According to HSE06+D3(BJ), a missing Mo atom near the interface between an amorphous HfO2 overlayer and monolayer MoS2 (in monolayer MoS2, 3.1 Å from interface 2, coordinated by 6 S) (remark: one site in one model; the carrier is trapped on other atoms nearby; not converged with the cell's size; a broken-symmetry spin state; this method missed its lab check) has a vertical level above valence band of monolayer MoS2 (charge +2 to +1) of 0.98 eV, a relaxation energy after the vertical transition (charge +2 to +1) of 0.16 eV, a vertical level above valence band of monolayer MoS2 (charge +1 to +2) of 0.62 eV, a relaxation energy after the vertical transition (charge +1 to +2) of 0.19 eV and a mass-weighted displacement ΔQ between the charge states (+2/+1) of 2.5 amu^½ Å.